r²SCAN predicts that TiAuNiGa [F-43m] (on the lattice of TiPdNiGa) has an average nearest-neighbor distance ⟨d<sub>NN</sub>⟩ of 2.617 Å and an average nearest-neighbor distance at the 8-coordinate Au site of 2.617 Å.